DFT results

We ran r2SCAN+rVV10 on an antiparallel bilayer of WSi2N4 in AbBcBbA BaAcAaB stacking (stacking order: bottom → top, anions: uppercase) and found that its spacing of the atomic planes bounding the van der Waals gap is 2.897 Å, its interlayer C-mode frequency (rigid-layer approximation) is 21.0 1/cm and its interlayer breathing mode of rigid layers is 30.1 1/cm. We ran CCSD(T)//PBE0-D3(BJ) on the gas-phase reaction TeHMe → Te + CH4 (remark: not checked against measurements; the products need a change of spin) and found that its enthalpy of activation at 298 K (one step) is 167.7 kJ mol⁻¹. When gaseous ZrCl4 (from the crystal with space group P2/c, 2 formula units per primitive cell) is calculated with rev-vdW-DF2, the permanent electric dipole moment (μ) is 0.00 D and the lowest harmonic vibrational frequency is 95 1/cm. When an isolated pair of neutral Be and Mn atoms (lowest electronic state found, head-on collision, by centre-of-mass energy) is calculated with scalar-relativistic Hartree-Fock (remark: not checked against measurements), the r_min at 1000 eV is 0.2883 Å and the r_min at 3000 eV is 0.1711 Å. We ran HSE06-D3(BJ)//r2SCAN+rVV10 on pentakis(dimethylamido)tantalum adsorbed on methylated a-SiO2 slab modeling SiOCH, bearing 2.8 Si-CH3 groups and 1.4 OH groups per nm² (1.45 nm² supercell) (remark: not checked against measurements; one patch of a glass that a learned potential made; the slab may have a lower form) and found that its energy of molecular adsorption, with negative values meaning bound is -1.04 eV. When an O atom (bonded to 3 In and 1 Zn; 2.91 Å from the defect) at interstitial H (charge -1; as H on metal; nearest metals In at 1.8 Å, In at 2.1 Å, Zn at 2.3 Å, In at 3.2 Å and In at 3.3 Å) in In-Ga-Zn oxide (amorphous, 5:1:3 metal atomic ratio) is calculated with LAK on r2SCAN geometries (remark: such values missed their lab check; a learned potential made the glass; usually not the lowest form at this charge; includes a lasting rearrangement of the glass; the sign means little, as η is near 1), the ¹⁷O NMR quadrupolar coupling parameter C_Q is -1.36 MHz. When a Si atom (in Cl2Si; bonded to 2 Cl, and to 3 Ir of the surface) of reacted SiH2Cl2 (split into Cl2Si (on Ir) and 2 × H (on Ir)) on pristine Ir(111) (areal coverage of 0.98 per square nanometer) is calculated with r2SCAN ΔSCF on r2SCAN+rVV10 geometries (remark: not checked against measurements; other products may be lower), the Si 2p3/2 core-level shift (CLS) referenced to Si with 2 H and 2 Cl neighbors in the free SiH2Cl2 molecule, with the adsorbate-free substrate's work function added is -2.61 eV, the ΔE_initial(Si 2p3/2) relative to Si bonded to 2 H and 2 Cl in SiH2Cl2(g), after adding the work function Φ of the adsorbate-free surface is 0.75 eV and the final-state (screening) part of the Si 2p3/2 shift (relative to Si bonded to 2 H and 2 Cl in gaseous SiH2Cl2, after adding the adsorbate-free surface's work function) is -3.36 eV. We ran ωB97M-V/C-PCM//B3LYP-D4 with no outer waters on the 2-electron reduction of aqueous [Ge(OH)5]⁻ to [Ge(OH)3]⁻ with uptake of 2 H⁺ and loss of 2 H2O (remark: the same calculation in ωB97M-V/SMD missed its lab check) and found that its E⁰ vs. standard hydrogen electrode is -0.15 V. When the etch step Cl(g) → Cl (on its neighbour Si), with none of the surface's bonds parted (the first reaction of Cl• near the Si-Si back bond of (*Si)2SiCl2; once the site has reacted with 1 HCl) on Si(100)-(2×1), with one H on each dimer atom (1.18 nm² cell) is calculated with r2SCAN+rVV10 (remark: a structure isn't fully relaxed; its electronic state is in doubt), the d(Si–Cl) of the new bond in the product is 2.24 Å. We ran rev-vdW-DF2 on O out-diffusion at Al-terminated RuAl(100) (1.4 O nm⁻², initial state: lowest-energy site 2.15–4.3 Å deep, final state: lowest-energy site ≤ 2.15 Å deep) (remark: not checked against measurements) and found that its effective barrier for the overall process, ZPE not included is 1.87 eV, its zero-point energy (ZPE) contribution to the activation barrier is 0 eV and its rate prefactor ν at 300 °C is 5.1e+12 s⁻¹. When the aqueous equilibrium [Sc(H2O)7]³⁺ + NH3 ⇌ [Sc(NH3)(H2O)7]³⁺ is calculated with ωB97M-V/SMD//B3LYP-D4 with 12 explicit outer waters (remark: this method missed its lab check; the method's mean absolute error on like measurements is 1.8 log units), the log10 of the stability constant at 25 °C is 2.2 and the standard Gibbs free energy of reaction at 25 °C is -12.6 kJ mol⁻¹. When SnO2 (P42/mnm) heavily doped with Ce to 1.1×10²¹ cm⁻³ (4.17% substitution of Sn) (periodic array of neutral dopants, at the undoped r2SCAN lattice, site symmetry mmm) is calculated with r2SCAN (remark: not checked against measurements), the mean Ce nearest-neighbour bond length is 2.204 Å, the shortest Ce nearest-neighbor distance is 2.179 Å, the largest distance from Ce to a nearest neighbor is 2.216 Å, the displacement of the Ce atom from its ideal lattice site is 0.00 Å and the average distance from the original host atom to its nearest neighbors before substitution is 2.064 Å. We ran ωB97M(2)//PBE0-D3(BJ) on the gas-phase reaction Cr(Me-amd)3 + H2O → Cr(OH)(Me-amd)2 + HMe-amd (Me-amd: N,N'-dimethylacetamidinato) (remark: not checked against measurements) and found that its ΔH_298K for the reaction is 72.5 kJ mol⁻¹. When substitutional S on the Mo sublattice at the (211) twin boundary in C11b MoSi2 (1 solute atom per 0.85 nm²) is calculated with RPBE (remark: not checked against measurements; the solute relaxes over 1 Å off that site), the lowest segregation energy, referenced to a substitutional site in bulk MoSi2 (negative values favour segregation) is -2.12 eV. When the reaction Si-Si + H2O → Si-OH + H-Si of one molecule with one Si-Si bond in a-Si:H (10% H, H12Si108 cell) (at the bond with the lowest-energy activated complex found) is calculated with PBE0-D3(BJ) on r2SCAN+rVV10 geometries (remark: barely checked against measurements; a learned potential made the glass; probably about 0.2 eV too low, to judge by coupled cluster on molecules), the E_a (from the molecule's lowest state next to the bond) is 0.93 eV. When an isolated Co⁰–Hg⁰ atom pair (lowest state found, impact parameter b = 0, vs. E_cm) is calculated with scalar-relativistic ωB97M-V (remark: not checked against measurements), the r_min at 1000 eV is 0.658 Å and the r_min at 3000 eV is 0.4812 Å. When antipolar Pbca Hf0.5Zr0.5O2 with a cation-site Si fraction of 3.12% and an uncompensated O-site vacancy fraction of 1.56% (0 GPa, Zr16Hf15SiO63 quasirandom supercell, single configuration) is calculated with r2SCAN (remark: not checked against measurements), the shortest pseudocubic lattice parameter is 5.013 Å, the intermediate pseudocubic lattice parameter is 5.066 Å and the longest pseudocubic axis is 5.234 Å. We ran HSE06 on an O vacancy occupied by two H in amorphous In-Ga oxide with In:Ga = 3:1 (E_F − E_CBM = 0, vs. ½O2 and ½H2) (remark: a learned potential made the glass; not checked against measurements) and found that its standard deviation of the formation energy over sites, charge state +2 is 0.50 eV and its standard deviation of the formation energy over sites, charge state 0 is 0.27 eV. We ran HSE06 on r2SCAN geometries on an In atom (bonded to 5 O at 2.10 to 2.20 Å) in In-Ga-Zn oxide (amorphous, 3:1:2 metal atomic ratio) (melt-quench model no. 4, without defects) (remark: such values missed their lab check, which had only other elements; a learned potential made the glass; the sign means little, as η is near 1) and found that its indium-115 quadrupolar coupling C_Q is -157 MHz. When substitutional P on Si sites at the Σ11 (113)[1-10] symmetric tilt grain boundary of fluorite-type CoSi2 (1 solute atom per 0.94 nm²) is calculated with r2SCAN (remark: not checked against measurements; the host has moments that may be an artifact; the fracture surfaces are metastable), the Rice-Wang change in work of separation per solute atom, solute left in its as-cleaved position (negative if embrittling) is -0.35 eV, the change in the Griffith work of interfacial separation due to the solute (solute left at the site where cleavage finds it) is -0.06 J/m² and the as-cleaved fracture-surface segregation energy relative to substitutional solute in bulk CoSi2 (negative = attractive) is -0.60 eV. When the Σ9 (114)[1-10] symmetric tilt grain boundary in bcc W is calculated with r2SCAN, the nearest-neighbour W–W spacing (minimum) is 2.59 Å. When a Si atom (bonded to 3 O at 1.56 to 1.63 Å and 1 N at 1.78 Å; 4.2 Å from the defect's centre; 1.0 Å into the amorphous SiO2 from the interface at the N face (000-1) of GaN) at interstitial H (charge -1; 3.7 Å into the amorphous SiO2 from the interface at the N face (000-1) of GaN) in a stack of SiO2/GaN (polar faces) is calculated with r2SCAN ΔSCF on HSE06 geometries (remark: atoms' shifts narrowly missed their lab check; one small model of the interface; the frozen core made Si's shifts 12% too large in test molecules), the ΔBE (Si 2p, same atom, with defect minus without) is -0.50 eV. When the gas-phase dissociation SiMe2(OH)⁻ → SiMe2 + OH⁻ is calculated with ωB97M-V//ωB97X-D3(BJ) (remark: not checked against measurements), the ΔE_diss(0 K) is 3.47 eV. When an O atom (bonded to 2 In, 1 Ga and 1 Zn at 1.98 to 2.15 Å) in In-Ga-Zn oxide (amorphous, 4:1:1 metal atomic ratio) (melt-quench model no. 4, without defects) is calculated with r2SCAN (remark: such values missed their lab check; a learned potential made the glass), the ¹⁷O NMR quadrupolar coupling parameter C_Q is -2.81 MHz and the asymmetry parameter η of the electric field gradient tensor is 0.62.